cubic In$_{2}$O$_{3}$, O-site N adjacent to a vacancy on the In sublattice, in its lowest form at each charge
functional: r2SCAN
remark: the supercell may bias an open shell's anisotropy; not checked against measurements
minimum principal component of the elastic dipole tensor for q = 0 (positive = expansive): -3.0 eV
middle principal value of the elastic dipole tensor P$_{ij}$ at q = 0 (positive = expands the crystal): 4.7 eV
largest eigenvalue of the defect force-dipole tensor at charge 0 (positive when the defect expands the lattice): 5.5 eV

SiH$_{3}$SiHSiH$_{3}$ adsorbed on C49 TiSi$_{2}$(021) with Si termination (a < c < b setting)
functional: rev-vdW-DF2
remark: this method missed its lab check
formation energy relative to SiH$_{4}$(g) and H$_{2}$(g): -1.25 eV

the reaction MoH2Cp2* → MoHCp2* + H* on Si-terminated tetragonal MoSi2(112)
functional: RPBE//rev-vdW-DF2
activation energy from the adsorbed reactant: 0.55 eV
TS energy vs. gas-phase reactant: 0.45 eV

Al(111) + 10.9 Cl/nm² (adsorbed on the bare surface), 0.83 nm² cell
functional: r²SCAN+rVV10
remark: a rebuilt layer, which a real surface needn't reach
average Bader atomic charge before the modification, for lifted surface Al bonded to 4 of the added Cl: 0.01 e
average Bader atomic charge after the modification, for lifted surface Al bonded to 4 of the added Cl: 2.47 e

single gas-phase pair of neutral P and Au atoms, lowest electronic state found, classical scattering by the repulsive part of the potential, by centre-of-mass energy
functional: scalar-relativistic LDA
remark: not checked against measurements
transport cross section at 100 eV: 3.98 Å²
transport cross section at 300 eV: 2.55 Å²
transport cross section at 1000 eV: 1.37 Å²
transport cross section at 3000 eV: 0.694 Å²

GaN (wurtzite), Gd content 16.7% of cation sites, (0001) film at -2% biaxial strain, one quasi-random Ga40Gd8N48 cell, single domain
functional: LDA
remark: the same calculation in r2SCAN+rVV10 missed its lab check
effective d$_{33}$ of a film clamped by its substrate, along the film normal: 2.47 pm/V

clean (001) surface of silicon with 2×1 periodicity, reaction SiH3CH3(g) → SiH2CH3* + H* (dissociative adsorption) at the two atoms of one dimer (bare Si and bare Si), 2.36 nm² cell
functional: r²SCAN+rVV10
Si-Si bond length of the newly formed bond in the product: 2.34 Å
formed H-Si bond length in the final state (FS): 1.49 Å

clean 2×1 two-atomic-layer Ge film on Si(001), neutral Sn atom on Si's site, 2.36 nm² cell
functional: HSE06-D3(BJ)//r²SCAN+rVV10
remark: r2SCAN+rVV10 missed its lab check; includes a rearrangement of the surface
E$_{seg}$(9→3), site below a dimer row, negative = favourable: -0.19 eV

amorphous InGaZnO$_{4}$, O atom (bonded to 1 In, 1 Ga and 1 Zn; 3.62 Å from the defect) at an O vacancy holding one H (charge -1; as H on metal; the missing O was bonded to 1 In, 1 Ga and 1 Zn; nearest metals Ga at 1.4 Å, In at 1.7 Å, Zn at 2.2 Å, Zn at 3.3 Å and In at 3.5 Å)
functional: LAK on r²SCAN geometries
remark: such values missed their lab check; a learned potential made the glass; metals trap two of the electrons, and in HSE06 such forms are almost never as stable as charge +1
NQCC C_Q for ¹⁷O: 4.22 MHz

elementary step *SiH$_{2}$N(C(CH$_{3}$)(NCH(CH$_{3}$)$_{2}$))(CH(CH$_{3}$)$_{2}$) → *SiHN(C(CH$_{3}$)(NCH(CH$_{3}$)$_{2}$))(CH(CH$_{3}$)$_{2}$) + *H on the Co/Si termination of CoSi$_{2}$(110)
functional: RPBE//rev-vdW-DF2
remark: not checked against measurements
energy of reaction with all species adsorbed separately: 0.06 eV

amorphous InGaZnO_x (In/Ga/Zn molar ratio 1/3/6), Zn atom (bonded to 4 O; 3.10 Å from the defect) at interstitial H (charge -1; as a hydroxyl; nearest metals Zn at 2.5 Å, Zn at 2.6 Å, In at 2.7 Å, Ga at 3.0 Å and Zn at 3.0 Å)
functional: HSE06 on r²SCAN geometries
remark: such values missed their lab check; a learned potential made the glass; it may ionize in a larger cell; metals trap two of the electrons, and in HSE06 such forms are almost never as stable as charge +1; includes a lasting rearrangement of the glass
⁶⁷Zn quadrupole coupling C_Q (eQV_zz/h): -18.2 MHz

5-atom aluminum cluster supported on monolayer PtSe$_{2}$ in the 1T phase, lowest flat-lying form
functional: r²SCAN+rVV10
remark: the flat form isn't level
min. d(Al–Al), intracluster: 2.53 Å
nearest-neighbour distance to surface Se: 2.48 Å
sum of the Hirshfeld spin moments of the cluster atoms: 0.4 μB
cluster adhesion energy referenced to the unrelaxed gas-phase cluster in its supported shape (positive means bound): 4.69 eV